According to r2SCAN+rVV10, 2D Ge2STe (SnS prototype), top Ge+S, bottom Ge+Te (coherent switching, fixed cell, transition state) (remark: not checked against measurements) has a shortest Ge–S bond length for 5-coordinate Ge of 2.32 Å, a largest Ge-S separation within the 5-atom coordination shell of Ge of 3.43 Å, a shortest Ge–Te bond length for 5-coordinate Ge of 2.70 Å and a largest Ge-Te separation within the 5-atom coordination shell of Ge of 3.19 Å.